Compound	Space group	Case	Method	Remark	Calculated widest gap in the density of states around EF [eV]	Calculated HOMO-LUMO energy gap ΔEHL [eV]
trigonal Cd5ZnTe6	P31m	-	HSE06@PBE	-	1.679	1.679
WSSe	-	neutral tungsten vacancy in a sheet, supercell size: 36 atoms	DFT-HSE06	-	0.926	0.621
In2GaP3	Imm2	Zn substituting for In, 1 in 10	r2SCAN+D3(BJ)-ATM	-	1.350	0.000
tetragonal Ti4LaSr2NaO12	P-42m	neutral titanium on the strontium site (20-fold site), supercell size: 40 atoms	DFT-r2SCAN	doubtful: the moment doesn't fit the electron count, so bands are partly filled on this k-mesh	2.360	0.000